First-principles data

Crystal	Case	Method	Remark	Result
a Si dangling bond (backed by two Si and one O) near the interface of HfO2/SiO2 on Si(001)	0.5 Å into the Si from interface 4, the lower (001) face of Si against SiO2, total charge +1, reaction: Si-H + H in a bond of the channel → bare Si + H2	HSE06	one path at one site in one model; this method missed its lab check	energy of the initial state with respect to a lone neutral dangling bond, a free H₂ molecule and a hole at the Si VBM -0.73 eV; relative energy of the transition state (zero: isolated neutral dangling bond + gaseous H₂ + hole at the top of the Si valence band) 0.50 eV; product-state energy referenced to the neutral dangling bond alone, gaseous H₂ and a hole at the valence band edge of Si -0.35 eV
SiO₂ on (001) silicon (model 2)	Si dangling bond (backed by three Si, a model of the Pb1 centre) near the interface, 1.1 Å into the Si from interface 2, total charge +1, reaction: Si-H + H on an anion → bare Si + H2	HSE06	one path at one site in one model; the H2 is bound to the site; this method missed its lab check	energy of the initial state with respect to a lone neutral dangling bond, a free H₂ molecule and a hole at the Si VBM -0.14 eV; relative energy of the transition state (zero: isolated neutral dangling bond + gaseous H₂ + hole at the top of the Si valence band) 0.49 eV; product-state energy referenced to the neutral dangling bond alone, gaseous H₂ and a hole at the valence band edge of Si 0.13 eV
Si DB backed by three Si atoms near the Si(001)/Si₂N₂O interface	1.0 Å into the Si from interface 2, total charge +1, reaction: Si-H + H on an anion → bare Si + H2	r²SCAN	one path at one site in one model; the H2 is bound to the site; the same calculation in HSE06 missed its lab check	energy of the initial state with respect to a lone neutral dangling bond, a free H₂ molecule and a hole at the Si VBM -0.06 eV; relative energy of the transition state (zero: isolated neutral dangling bond + gaseous H₂ + hole at the top of the Si valence band) 0.61 eV; product-state energy referenced to the neutral dangling bond alone, gaseous H₂ and a hole at the valence band edge of Si 0.49 eV
an N dangling bond (backed by two Si) near the interface of Si3N4 on Si(001)	0.0 Å into the Si from interface 2, total charge +1, reaction: among the atoms of N-H + H in a bond of the channel, a step that breaks Si-H and Si-H and forms Si-Si and N-H	HSE06	one path at one site in one model; the reactants have a lower arrangement; this method missed its lab check	energy of the initial state with respect to a lone neutral dangling bond, a free H₂ molecule and a hole at the Si VBM -2.12 eV
Si DB backed by three Si atoms near the Si(001)/HfO₂ interface	0.7 Å into the Si from interface 2, the lower (001) face of Si against HfO2, total charge +1, reaction: Si-H + H in a bond of the channel → bare Si + H2	HSE06	one path at one site in one model; this method missed its lab check	energy of the initial state with respect to a lone neutral dangling bond, a free H₂ molecule and a hole at the Si VBM -0.41 eV; relative energy of the transition state (zero: isolated neutral dangling bond + gaseous H₂ + hole at the top of the Si valence band) 0.50 eV; product-state energy referenced to the neutral dangling bond alone, gaseous H₂ and a hole at the valence band edge of Si 0.07 eV
silicon dangling bond with two N neighbors and one O neighbor, near the interface between Si(001) and Si₄O₅N₂	1.9 Å into the amorphous Si4O5N2 from interface 1, total charge +1, reaction: Si-H + H on an anion → bare Si + H2	HSE06	one path at one site in one model; the bonds that change differ from those named; the reactants have a lower arrangement; not checked against measurements	energy of the initial state with respect to a lone neutral dangling bond, a free H₂ molecule and a hole at the Si VBM -1.06 eV
Si dangling bond back-bonded to two Si and one O near the Al₂O₃/Si(001) interface	0.6 Å into the Si from interface 1, the upper (001) face of Si against Al2O3, total charge +1, reaction: Si-H + H on an anion → bare Si + H2	HSE06	one path at one site in one model; this method missed its lab check	energy of the initial state with respect to a lone neutral dangling bond, a free H₂ molecule and a hole at the Si VBM -1.56 eV; relative energy of the transition state (zero: isolated neutral dangling bond + gaseous H₂ + hole at the top of the Si valence band) -0.34 eV